Simulation summary

At the hybrid DFT (HSE06) level, orthorhombic Cu$_2$SiO$_3$ (space group Cmc2$_1$) shows a volume of 13 Å³ per atom.

At the DFT (r2SCAN) level, interstitial Al in Ni5Ge2 (space group P63cm) (remark: with the framework broken) shows a binding energy of one added Al atom of 0.60 eV.

At the r2SCAN+rVV10 level, monoclinic BaAg$_3$Sb$_2$ (space group C2/m) shows a bulk modulus of 57 GPa.

At the r2SCAN+rVV10 level, the neutral antimony vacancy in monoclinic CuSbS$_3$ (space group P2$_1$/c) (Sb-rich) shows a formation energy of 1.4 eV.

According to hybrid DFT (HSE06), cubic ordered Mg$_{0.75}$Cd$_{0.25}$S (space group P$\bar{4}$3m) has a computed least direct gap of 3.77 eV, a computed band gap with spin-orbit coupling of 3.74 eV, a density of 2.79 g/cm³ and an energy above competing phases of 17 meV/atom.

At the DFT (r2SCAN) level, the (11$\bar{1}$) surface plane of monoclinic barium cobaltate (space group C2/m) shows an adsorption energy of Cl by r2SCAN of -0.21 eV.

According to r2SCAN+rVV10, GaMo4Te4Se4 (space group F-43m) (remark: the magnetic order is undecided) has a net magnetic moment of 0.1 μB per atom.

According to DFT (r2SCAN), MgBeO2 (space group I-42d) has a volume of 9 Å³ per atom.